Calculated properties

## the gas-phase reaction GeH3I → GeH2I + H
CCSD(T)//PBE0-D3(BJ) results
reaction enthalpy for bond cleavage at 298 K: 343.6 kJ mol⁻¹

## an isolated pair of neutral Fe and Hg atoms, lowest electronic state found, positive if the Hg end is positive
scalar-relativistic r²SCAN results
dipole moment μ at an interatomic distance of 0.8 Å: -0.09 D
dipole moment μ at an interatomic distance of 0.9 Å: 0.30 D
dipole moment μ at an interatomic distance of 1 Å: 0.20 D
dipole moment μ at an interatomic distance of 1.1 Å: 1.33 D
dipole moment μ at an interatomic distance of 1.2 Å: 0.58 D
dipole moment μ at an interatomic distance of 1.3 Å: -0.05 D

## gaseous CoBr(CO)3, name: bromotricarbonylcobalt
PBE0-D3(BJ)//ωB97X-D3(BJ) results
remark: not checked against measurements; the double hybrid and the other functionals disagree; a ground state's spin is unsure
vertical electron affinity: 1.39 eV

## C54 titanium disilicide, V(Ti) defect
RPBE results
remark: not checked against measurements
minimum principal component of the elastic dipole tensor (positive = expansive): -5.1 eV
intermediate eigenvalue of the elastic dipole tensor (positive for lattice expansion): -2.0 eV
largest principal value of the elastic dipole tensor (positive for lattice expansion): -1.9 eV

## amorphous HfO2 with 6.7 OH per 100 Å² of surface, reaction [C2H5O]* + HfCp(NMe2)3 → NMe2* + [C2H5O]Hf(C5H5)(NMe2)2 (HfCp(NMe2)3 = (cyclopentadienyl)tris(dimethylamido)hafnium) at a full inhibitor layer of ethanol (bound by EtOH + OH* → C2H5O* + H2O; 5.9 per nm²), less one molecule per cell,, lateral cell area: 1.19 nm²
optB88-vdW//r²SCAN+rVV10 results
remark: not checked against measurements; in the adsorbed product the ligand only bridges to the surface; one patch of a glass that a learned potential made
E(adsorbed products) − E(separated reactants): 1.49 eV

## an antiparallel bilayer of GaS in AbbA CbbC stacking, sites lettered from the bottom, anions in capitals
rev-vdW-DF2 results
remark: not checked against measurements; sensitive to the choice of valence shells
energy relative to AbbA BaaB stacking: -0.61 meV per unit cell
interlayer spacing d (between the facing atomic planes): 3.101 angstrom

## bare RuAl(110), Al atom (bonded to 3 Cl, and to 2 Ru and Al of the surface) of intact adsorbed AlCl3, coverage 1.00 per nm²
RPBE ΔSCF on r²SCAN+rVV10 geometries results
remark: its lab check passed, but had no case like this; at best metastable, as a reacted form is lower
XPS chemical shift of Al 2p3/2 from the substrate component: 2.16 eV

## heavily sulfur-doped β-Ga2O3 (C2/m) with dopants occupying 2.78% of the oxygen sites (1.6×10²¹ atoms/cm³), periodic array of neutral dopants, site beside 3 Ga (1 of them tetrahedral), at the undoped r2SCAN lattice, no spin-orbit coupling
LAK on r²SCAN geometries results
remark: not checked against measurements
CBM shift upon doping, with host-core alignment: 0.147 eV
unfolded weight at the conduction band edge Ec: 97 %
fraction of the conduction band edge state on sulfur: 1.5 %

## +2 charge state of a peroxide created by self-trapping of holes in a-In-Ga-O (In-to-Ga ratio of 2 to 1), residing within a few Å of an O atom with states at the top of the valence band, original first shell: 1 Ga at 1.81 Å, 2 In at 2.08 and 2.14 Å
HSE06 results
remark: a learned potential made the glass; not checked against measurements, and a related check on crystals missed; a single hole may be bound too weakly; one site in one model
U_eff: -1.14 eV

## 3C-silicon carbide, O(C)–V(C) pair, lowest-energy structure taken separately for each charge
r2SCAN results
remark: not checked against measurements
lowest principal value of the defect elastic dipole, q = +2, Fermi energy at the valence-band maximum (expansion positive): -20.5 eV
second-largest principal value of the elastic dipole tensor Pij at q = +2 with the Fermi level at the valence band edge (positive sign for expansion): -6.8 eV
most positive principal value of the elastic dipole tensor for charge state +2, Fermi level pinned at the VBM (positive for an expansive defect): 20.8 eV

## gas-phase reaction HN(CH3)2 + SiH(OSiH3)3 → H2 + Si(OSiH3)3(N(CH3)2), second reactant: a molecular model of a hydride; surface modeled: silica
PW6B95-D3(BJ)//ωB97X-D3(BJ) results
remark: not checked against measurements
enthalpy change of the reaction at 298 K: -64.3 kJ mol⁻¹

## amorphous 1:2:1 indium-gallium-zinc oxide, O atom (bonded to 1 In, 1 Ga and 1 Zn; 3.82 Å from the defect) at interstitial H (charge +1; as a hydroxyl; nearest metals Zn at 2.4 Å, Zn at 2.5 Å, Zn at 2.7 Å, Ga at 3.1 Å and Ga at 3.1 Å)
r2SCAN results
remark: not checked against measurements; a learned potential made the glass; without the cell's charged background, about 0.2 eV higher per unit of positive charge; with the core hole its sign may differ
O 1s binding energy shift in the initial-state approximation, relative to the O mean in the pristine film: -0.51 eV
ΔEB(O 1s, initial state) with respect to the same site in the defect-free cell: 0.04 eV

## gas-phase dissociative ionization e⁻ + SiCpMe2 → SiCpMe + CH3⁺ + 2 e⁻
r²SCAN-D4//ωB97X-D3(BJ) results
remark: not checked against measurements
thermochemical reaction threshold ΔE(0 K): 12.31 eV

## rhodium in Fm-3m, Nb_Rh at the (111) intrinsic stacking fault
r2SCAN results
remark: this method missed its lab check
change in fault energy per 1% of sites, estimated for a dilute random solid solution: -17.5 mJ/m²

## a-Ga2O3, Ga atom (bonded to 5 O at 1.82 to 2.32 Å), defect-free quenched configuration #4
r²SCAN with semicore states results
remark: such values missed their lab check; a learned potential made the glass
⁷¹Ga quadrupolar coupling constant C_Q: -26.8 MHz

## SiH3OCH(CH2N(CH3)2)(CH3)_ad → dmap_ad + SiH3_ad at the (100) surface of Ni2Si (δ phase, Ni-terminated, b < a < c), dmap: 1-dimethylamino-2-propoxide
RPBE//rev-vdW-DF2 results
remark: not checked against measurements
reaction energy at infinite separation of the adsorbed species: 0.16 eV